DFT results

Calculations on PF3 overlayer on Rh(111) (1.01 nm² surface supercell) with harmonic free energies on rev-vdW-DF2 (remark: rough, and ignores reactions) yield an equilibrium adlayer density at 200 °C in 10 Pa PF3 of 4.0 per nm², an equilibrium adlayer density at 300 °C in 10 Pa PF3 of 4.0 per nm² and an equilibrium adlayer density at 400 °C in 10 Pa PF3 of 4.0 per nm².

Calculations on a layer of adsorbed Br atoms on Si/Ti-terminated C54 TiSi2(131) (lattice parameters a < b < c) (1.11 nm² surface supercell) with harmonic free energies on optB88-vdW//rev-vdW-DF2 (remark: not checked against measurements; rough, and ignores reactions) yield an equilibrium adlayer density at 200 °C in 10 Pa Br2 of 8.1 per nm², an equilibrium adlayer density at 300 °C in 10 Pa Br2 of 8.1 per nm² and an equilibrium adlayer density at 400 °C in 10 Pa Br2 of 8.1 per nm².